Q: What does LAK give for Te substituting for P (next to 4 In) in In4GaP2As3 [R3m] (25% Te)?
A: The calculated gap between the highest occupied and lowest unoccupied levels is 0.000 eV.

Q: What does PBE+D3(BJ) give for arsenic substituting for tellurium (site 2 of 2) in trigonal Mo₂SSe₂Te [P3m1] (1 in 6)?
A: The calculated gap between the highest occupied and lowest unoccupied levels is 0.000 eV.